DFT results

RPBE on rev-vdW-DF2 geometries predicts that one Cs atom on a substrate-free 1H-NbS<sub>2</sub> single layer with an isolated S vacancy in the upper atomic plane of S (remark: the same calculation in r2SCAN+rVV10 missed its lab check) has an energy of the transition state for crossing the sheet, with the free atom as zero of 4.87 eV and a transition-state energy of through-layer migration, adatom on the pristine layer as reference of 8.17 eV.

HSE06+rVV10 on r²SCAN+rVV10 geometries predicts that a lone Rh atom on free-standing graphene with a triangular tetravacancy (central C and its three neighbours missing) singly H-terminated at its 6 rim sites (remark: the same calculation in r2SCAN+rVV10 missed its lab check) has an energy of the transition state for crossing the sheet, with the free atom as zero of -2.17 eV and a transition-state energy of through-layer migration, adatom on the pristine layer as reference of -0.90 eV.

RPBE on r²SCAN+rVV10 geometries gives one Zr atom on free-standing monolayer 1H-MoS2 with a vacancy of one Mo and all its six S neighbours (remark: the same calculation in r2SCAN+rVV10 missed its lab check; the saddle is unconfirmed; may not be converged; the empty opening is metastable) an energy of the transition state for crossing the sheet, with the free atom as zero of -7.90 eV and a transition-state energy of through-layer migration, adatom on the pristine layer as reference of -5.37 eV.

rev-vdW-DF2 on r²SCAN+rVV10 geometries predicts that one Nb atom on free-standing pristine monolayer 1T-PtSe2 (remark: the same calculation in r2SCAN+rVV10 missed its lab check; may not be converged) has an energy of the transition state for crossing the sheet, with the free atom as zero of -5.47 eV.

r²SCAN+rVV10 predicts that one Sn atom on freestanding single-layer h-BN with an isolated B monovacancy (remark: this method missed its lab check; the path didn't fully converge) has an energy of the transition state for crossing the sheet, with the free atom as zero of -3.73 eV, an energy of the penetration transition state referenced to bulk Sn of -0.34 eV and a transition-state energy of through-layer migration, adatom on the pristine layer as reference of -3.17 eV.

rev-vdW-DF2 on r²SCAN+rVV10 geometries gives one Fe atom on free-standing monolayer 1T-SnS2 with two S vacancies, one in each face and as close as they can be (remark: the same calculation in r2SCAN+rVV10 missed its lab check) an energy of the transition state for crossing the sheet, with the free atom as zero of -2.70 eV and a transition-state energy of through-layer migration, adatom on the pristine layer as reference of 1.18 eV.

r²SCAN+rVV10 predicts that an isolated O atom on suspended monolayer h-BN with one N monovacancy (the relaxed defect's two sides differ, and one is called the upper) (remark: r2SCAN+rVV10 missed the one such barrier measured) has an energy at the translocation transition state referenced to the gas-phase atom of -9.06 eV, an energy relative to ½ O2 (at the transition state for passing through) of -6.25 eV and an energy relative to an adatom on the pristine sheet (at the transition state for passing through) of -7.51 eV.

RPBE on r²SCAN+rVV10 geometries predicts that an isolated W atom on suspended defect-free single-layer h-BN, strained 2% biaxially in tension (remark: the same calculation in r2SCAN+rVV10 missed its lab check; the top is a crossing of two electronic states) has an energy of the transition state for crossing the sheet, with the free atom as zero of 4.07 eV.

r²SCAN+rVV10 gives an isolated Ir atom on suspended single-layer h-BN containing a hexavacancy whose 6 edge atoms are each passivated by one H (remark: this method missed its lab check; the top is a crossing of two electronic states) an energy of the transition state for crossing the sheet, with the free atom as zero of -1.37 eV, an energy of the penetration transition state referenced to bulk Ir of 6.21 eV and a transition-state energy of through-layer migration, adatom on the pristine layer as reference of -0.30 eV.

RPBE on r²SCAN+rVV10 geometries predicts that Nb single atom on pristine InSe monolayer, free-standing (remark: the same calculation in r2SCAN+rVV10 missed its lab check; the highest hop lies on one face, not in the crossing) has an energy of the transition state for crossing the sheet, with the free atom as zero of -2.44 eV.

HSE06+rVV10 on r²SCAN+rVV10 geometries predicts that single Zr atom on freestanding monolayer h-BN with a divacancy (remark: the same calculation in r2SCAN+rVV10 missed its lab check; an electronic state is unsure) has an energy of the transition state for crossing the sheet, with the free atom as zero of -8.15 eV and a transition-state energy of through-layer migration, adatom on the pristine layer as reference of -7.04 eV.

rev-vdW-DF2 on r²SCAN+rVV10 geometries predicts that one Mn atom on free-standing monolayer 1H-MoSe2 with a vacancy of one Mo and three of its Se neighbours (cut from the upper face) (remark: the same calculation in r2SCAN+rVV10 missed its lab check; the top is a crossing of two electronic states) has an energy of the transition state for crossing the sheet, with the free atom as zero of -4.16 eV and a transition-state energy of through-layer migration, adatom on the pristine layer as reference of -3.55 eV.

RPBE on r²SCAN+rVV10 geometries predicts that an isolated Ru atom on suspended single-layer h-BN containing a hexavacancy whose 6 edge atoms are each passivated by one H (remark: the same calculation in r2SCAN+rVV10 missed its lab check; the atom pulls one of the sheet's from its place) has an energy of the transition state for crossing the sheet, with the free atom as zero of -0.95 eV and a transition-state energy of through-layer migration, adatom on the pristine layer as reference of -0.60 eV.

r²SCAN+rVV10 gives single Ag atom on freestanding 1H-MoS<sub>2</sub> monolayer with two adjacent S column vacancies (four S atoms missing) (remark: this method missed its lab check) an energy of the transition state for crossing the sheet, with the free atom as zero of 0.00 eV, an energy of the penetration transition state referenced to bulk Ag of 3.17 eV and a transition-state energy of through-layer migration, adatom on the pristine layer as reference of 0.87 eV.

HSE06+rVV10 on r²SCAN+rVV10 geometries predicts that single Al atom on freestanding pristine monolayer HfS<sub>2</sub> in the 1T phase (remark: the same calculation in r2SCAN+rVV10 missed its lab check; may not be converged) has an energy of the transition state for crossing the sheet, with the free atom as zero of 1.21 eV.

RPBE on r²SCAN+rVV10 geometries gives one Nb adatom on unsupported graphene with a double vacancy whose 4 dangling bonds are each capped by one H (remark: the same calculation in r2SCAN+rVV10 missed its lab check) an energy of the transition state for crossing the sheet, with the free atom as zero of -1.50 eV and a transition-state energy of through-layer migration, adatom on the pristine layer as reference of -0.77 eV.

r²SCAN+rVV10 gives Cr/1T-HfSe<sub>2</sub> monolayer with one upper-face Se monovacancy (one Cr atom, no substrate) (remark: this method missed its lab check; may not be converged) an energy of the transition state for crossing the sheet, with the free atom as zero of -1.08 eV, an energy of the penetration transition state referenced to bulk Cr of 2.67 eV and a transition-state energy of through-layer migration, adatom on the pristine layer as reference of 1.10 eV.

HSE06+rVV10 on r²SCAN+rVV10 geometries gives one tungsten atom on free-standing monolayer 1H-MoS<sub>2</sub> with a vacancy of one molybdenum and all its six sulfur neighbours (remark: the same calculation in r2SCAN+rVV10 missed its lab check; includes a lasting relaxation of the sheet; the empty opening is metastable) an energy of the transition state for crossing the sheet, with the free atom as zero of -7.57 eV and a transition-state energy of through-layer migration, adatom on the pristine layer as reference of -5.73 eV.

r²SCAN+rVV10 predicts that Cr/1T-PtSe<sub>2</sub> monolayer with one upper-face Se monovacancy (one Cr atom, no substrate) (remark: this method missed its lab check) has an energy of the transition state for crossing the sheet, with the free atom as zero of -1.49 eV, an energy of the penetration transition state referenced to bulk Cr of 2.25 eV and a transition-state energy of through-layer migration, adatom on the pristine layer as reference of 0.19 eV.

HSE06+rVV10 on r²SCAN+rVV10 geometries predicts that one Sb atom on free-standing monolayer 1H-WS2 with two S vacancies, one in each face and as close as they can be (remark: the same calculation in r2SCAN+rVV10 missed its lab check) has an energy of the transition state for crossing the sheet, with the free atom as zero of 0.93 eV and a transition-state energy of through-layer migration, adatom on the pristine layer as reference of 1.21 eV.

rev-vdW-DF2 on r²SCAN+rVV10 geometries gives one Sb atom on free-standing monolayer h-BN with a single B vacancy (remark: the same calculation in r2SCAN+rVV10 missed its lab check; the top is a crossing of two electronic states) an energy of the transition state for crossing the sheet, with the free atom as zero of -2.18 eV and a transition-state energy of through-layer migration, adatom on the pristine layer as reference of -2.01 eV.

HSE06+rVV10 on r²SCAN+rVV10 geometries predicts that Ta/1T-HfSe<sub>2</sub> monolayer with one upper-face Se monovacancy (one Ta atom, no substrate) (remark: the same calculation in r2SCAN+rVV10 missed its lab check; may not be converged) has an energy of the transition state for crossing the sheet, with the free atom as zero of -3.50 eV and a transition-state energy of through-layer migration, adatom on the pristine layer as reference of 1.26 eV.

RPBE-D3(0) on r²SCAN+rVV10 geometries predicts that atomic selenium (one atom) on freestanding 1L 1H-WS<sub>2</sub> with one vacancy in the top S sublayer (remark: r2SCAN+rVV10 missed the one such barrier measured; bonds of the sheet break open; the guest pulls one of the sheet's atoms from its place; partly strain, at r2SCAN+rVV10's lattice constant) has an energy at the translocation transition state referenced to the gas-phase atom of 3.11 eV.

r²SCAN+rVV10 gives one Ni atom on free-standing monolayer 1H-WSe2 with one Se vacancy in the upper face (remark: this method missed its lab check; the path crosses beside the opening) an energy of the transition state for crossing the sheet, with the free atom as zero of -1.45 eV, an energy of the penetration transition state referenced to bulk Ni of 3.40 eV and a transition-state energy of through-layer migration, adatom on the pristine layer as reference of 1.15 eV.